Hg3Zn2Te5(11-20) surface (space group R3m), film thickness 6.7 Å by hybrid DFT (HSE06) => calculated VBM–CBM gap 1.74 eV
wurtz-stannite MgCu2SiSe4, substitutional W on the Si site (W(Si)), 1 out of 4 by PET-OMat-S (machine-learned potential) => substitutional energy 2.34 eV
D019 Co3Pt (space group P6_3/mmc) by DFT (PBEsol) => N(E) within ~0.4 eV of EF 0.839 states/eV per atom, DOS spin polarization near EF -50.61 %, max. atomic spin moment ms 1.797 μ_B
Hf3VTe8 (space group R-3m), isolated sheet, 1-layer-thick film by GAM (remark: doubtful) => total magnetic moment per atom 0.14 μB/atom
8H-ZnS (space group P63mc), Bi substituting for S (site 1 of 4), 1 in 32 by DFT (r2SCAN) => unit cell dimension a 3.822 Å, lattice constant c 25.14 Å, average of the 4 shortest interatomic distances from the doping site 2.593 Å, atomic volume change ΔΩ/Ω0 1.529 %
Al6P3AsSb2 (space group P3m1), substitutional Hg on the Al site (Hg(Al)) (site 4 of 6), 1 out of 18 by PBE0 => calculated largest spacing between adjacent energy levels near the Fermi level 0.253 eV, calculated E_LUMO − E_HOMO 0.000 eV
MgZrAuAg (space group F-43m), substitutional Nb on the Zr site (Nb(Zr)), 1 out of 8 by DFT (r2SCAN) => N(E) within ~0.4 eV of EF 0.428 states/eV per atom
K2MoO2S2(0 0 1) surface (space group C2/c), film thickness 12.3 Å by SevenNet-l3i5 (machine-learned potential) => surface energy σ 0.12 J/m2
Co2NiAg (space group I4/mmm) by EAM (force field) (remark: without LO-TO splitting) => maximum zone-center phonon frequency (no LO-TO splitting) 259 cm-1
Zr3NiSi3 (space group C2/m), substitutional Ge on the Si site (Ge(Si)) (next to 1 Ni, 1 Si and 7 Zr), 8.33% Ge substitution by rMS-RPBEl => N(E) within ~0.4 eV of EF 0.482 states/eV per atom
TiMnGaC (space group P-6m2), B substituting for C, 1 in 8 by DFT (PBEsol) => N(E) within ~0.4 eV of EF 0.596 states/eV per atom, DOS spin polarization near EF -17.61 %, total spin magnetic moment of the cell 8.032 μ_B, max. atomic spin moment ms 1.113 μ_B
Heusler FeCo2Ge (space group Fm-3m), substitutional Cr on the Co site (Cr(Co)), 1 out of 16 by DFT (PBEsol) => substitutional energy 0.43 eV